Compound  Symmetry  Case  Functional  Result
K2NiF4-type Ca2GeO4  -  -  AFQMC on cohesion (against r²SCAN)  ΔE_coh (AFQMC − DFT) -0.11 eV atom⁻¹
Eu2MgH6  P-3m1  -  r²SCAN  total magnetic moment per atom 1.56 Bohr magnetons per atom
GaZr2  I4/mcm, no. 140  (0 0 1) facet  r²SCAN  vacuum work function 4.46 eV
Mn2Fe5Al  I4/mmm  -  PBEsol+DMFT at 600 K with a fixed double counting, paramagnetic  calculated paramagnetic-phase band gap from dynamical mean-field theory 0.0 eV; largest instantaneous local magnetic moment along one axis from DMFT 3.20 μ_B; local magnetic moment at long times in dynamical mean-field theory 2.78 μ_B
ordered Hf0.75Ti0.25C  R-3m, no. 166  -  r²SCAN  total magnetic moment per atom 0.00 Bohr magnetons per atom
AlMg2Sc  F-43m, no. 216  -  r²SCAN  total magnetic moment per atom 0.00 Bohr magnetons per atom
K2Ag2HfTe4  C222  -  r²SCAN+rVV10  modulus of elasticity in shear 9 GPa; elastic modulus 24 GPa
LaLi3As2  P-3m1, no. 164  -  r²SCAN  bulk modulus 54 GPa; modulus of elasticity in shear 42 GPa; elastic modulus 100.5 GPa